Simulation summary

Formula  Space group  Theory  Remark  Result
Cs3Pb2Cl4F3  Imm2, No. 44  r2SCAN+rVV10 shifted to the HSE06 gap  -  a-axis refractive index at 589 nm 1.71; refractive index at 589 nm for light polarized along b 1.78; index of refraction along c at a wavelength of 589 nm 1.89
KGaAs2O7  P-1, No. 2  r2SCAN meta-GGA  -  second-order elastic constant C44 38.7 GPa; second-order elastic constant C55 32.1 GPa; second-order elastic constant C66 42.8 GPa; second-order elastic constant C14 2.1 GPa; second-order elastic constant C15 3.9 GPa; second-order elastic constant C16 3.0 GPa
Rh3Ga2Al2  R-3m, No. 166  r2SCAN meta-GGA  -  average net Bader charge per Rh atom -1.66 e; average net Bader charge per Ga atom 0.48 e; average net Bader charge per Al atom 2.01 e
C10H17NO  P-1, No. 2  r2SCAN+rVV10  -  m_e* (8° from [10−1]) 4.7 m0; m_e* (17° from [101]) 11 m0
RbTaV2O8  Pnma, No. 62  r2SCAN meta-GGA  -  d_NN(V–O) 1.60 Å; d_NN(Ta–O) 1.96 Å; d_NN(Rb–O) 2.90 Å
C6H6N2O8U  Pc, No. 7  r2SCAN+rVV10  -  energy above the ground-state hull 168 meV per atom; cohesive energy of the solid 5.34 eV atom⁻¹; crystallographic density D_x 3.31 g/cm^3; formation energy per atom including spin-orbit coupling -1.050 eV atom⁻¹
MoPd5  Cmmm, No. 65  r2SCAN meta-GGA  -  modulus of rigidity (G) 82.7 GPa; modulus of elasticity 218 GPa; Poisson coefficient 0.32; crystallographic density D_x 11.6 g/cm^3; bulk modulus under hydrostatic loading 199 GPa; universal elastic anisotropy (A_U) 0.44
MgPdTe  F-43m, No. 216  r2SCAN meta-GGA  metallic, and in good metals electrons carry most of the heat  Pugh ratio (K/G) 3.42; longitudinal sound velocity 4.16 km/s; shear-wave speed c_s 1.91 km/s; v_m 2.15 km/s; Debye temperature 231 K; κ_ph,min 0.58 W m⁻¹ K⁻¹
VFePt  Cmcm, No. 63  r2SCAN meta-GGA  -  mean V Bader volume 10.2 Å3; mean Fe Bader volume 11.5 Å3; mean Pt Bader volume 19.7 Å3
MgIn2Se4  R-3m  r2SCAN+rVV10 shifted to the HSE06 gap  -  static refractive index n(0) 2.54; high-frequency relative permittivity 6.47; index of refraction at 589 nm 2.78; birefringence in the long-wavelength limit 0.218; birefringence at a wavelength of 589 nm 0.401; photon energy at which the direct absorption coefficient reaches 1 μm⁻¹ 1.92 eV
TiPt3Al2  Pmmm, No. 47  r2SCAN meta-GGA  -  maximum spin moment within an atomic sphere 0.32 Bohr magnetons
V2CoIr  P4/mmm  r2SCAN meta-GGA  -  modulus of rigidity (G) 88.6 GPa; modulus of elasticity 237 GPa; Poisson coefficient 0.34; crystallographic density D_x 11.5 g/cm^3; bulk modulus under hydrostatic loading 239 GPa; universal elastic anisotropy (A_U) 1.2
BaMg2(PO4)2  R-3, No. 148  r2SCAN meta-GGA  -  enthalpy of formation -2.97 eV atom⁻¹
SrCaMn2O6  Cmmm  r2SCAN+U  -  energy separation to the next valence band of the same spin 0.00 eV
La2AgInSe5  Pnma, No. 62  r2SCAN+rVV10  -  enthalpy of formation -1.54 eV atom⁻¹
AgMgNiCl6  C2/c, No. 15  r2SCAN+U  -  Ag-4d N(E_F) per eV per Ag atom 0.15; Ni-3d N(E_F) per eV per Ni atom 0.040; Cl-3p N(E_F) per eV per Cl atom 0.085